Calculated properties

1. hexagonal Ti3Al (trititanium aluminide) (#194), Ta dopant on a Ti site (Ta(Ti)), -2.25% biaxial strain in the (0001) plane, 1/18 doping: r2SCAN (remark: doubtful: it includes the strain energy of another functional's geometry) substitution energy 0.2 eV